A Zn vacancy defect (Vac_{Zn}) in tetragonal ordered Mg0.5Cd0.25Zn0.25S (I-42m, No. 121) was studied in r²SCAN with HSE06 band edges (remark: further charges may be stable), where its no. of unpaired e⁻ (charge +3) equals 1, its no. of unpaired e⁻ (charge +2) equals 0.00, its no. of unpaired e⁻ (charge 0) equals 0.00, its no. of unpaired e⁻ (charge -1) equals 1 and its no. of unpaired e⁻ (charge -2) equals 0.00.

Within r²SCAN with HSE06 band edges, Mg on the La site (Mg_{La}) in tetragonal strontium lanthanum gallate (I4mm, No. 107) (remark: further charges may be stable) is found to have a no. of unpaired e⁻ (charge 0) of 1 and a no. of unpaired e⁻ (charge -1) of 0.00.

Within r²SCAN with HSE06 band edges, a Ga-on-Ge antisite defect (Ga_{Ge}) in monoclinic Na2Ga2GeO6 (C2/m, No. 12) (remark: further charges may be stable) is found to have a no. of unpaired e⁻ (charge 0) of 1 and a no. of unpaired e⁻ (charge -1) of 0.00.

Zn vacancy in ZnGaAsS (R3m) was studied in r²SCAN with HSE06 band edges (remark: further charges may be stable), where its no. of unpaired e⁻ (charge -1) equals 1 and its no. of unpaired e⁻ (charge -2) equals 0.00.

F on the S site (F_{S}) in orthorhombic ordered MgTe0.75S0.25 (Pmn21, No. 31) was studied in r²SCAN+rVV10 with HSE06 band edges, where its no. of unpaired e⁻ (charge +1) equals 0.00, its no. of unpaired e⁻ (charge 0) equals 1 and its no. of unpaired e⁻ (charge -1) equals 0.00.

Within r²SCAN with HSE06 band edges, interstitial Zn in ZnRh2O4 (Fd-3m) is found to have a no. of unpaired e⁻ (charge +2) of 0.00, a no. of unpaired e⁻ (charge -1) of 1 and a no. of unpaired e⁻ (charge -2) of 0.00.

A Sn-on-Zn antisite defect (Sn_{Zn}) in tetragonal zinc tin selenide Zn2SnSe4 (I-4, No. 82) (2c position, (x, y, z) = (0, 0.5, 0.25)) was studied in r²SCAN+rVV10 with HSE06 band edges, where its no. of unpaired e⁻ (charge +2) equals 0.00, its no. of unpaired e⁻ (charge +1) equals 1 and its no. of unpaired e⁻ (charge 0) equals 0.00.

Within r²SCAN+rVV10 with HSE06 band edges, P on Se's site in RbBSe3 (P21/c) (site 4e at 0.44 0.68 0.68) is found to have a no. of unpaired e⁻ (charge +1) of 0.00, a no. of unpaired e⁻ (charge 0) of 1 and a no. of unpaired e⁻ (charge -1) of 0.00.